DFT results

[r²SCAN] InGaZnO4 quenched into the amorphous state at 270 K ps⁻¹, In atom (bonded to 5 O; 2.66 Å from the defect) at interstitial H (charge +1; as a hydroxyl; nearest metals Zn at 2.5 Å, Zn at 2.5 Å, In at 2.7 Å, Ga at 3.0 Å and Ga at 3.0 Å) (remark: not checked against measurements; a learned potential made the glass; without the cell's charged background, about 0.2 eV higher per unit of positive charge; with the core hole its sign may differ): initial-state In 1s binding-energy shift (relative to its element's mean in the defect-free film) = 0.27 eV, initial-state In 1s binding-energy shift (relative to the same atom without the defect) = 0.53 eV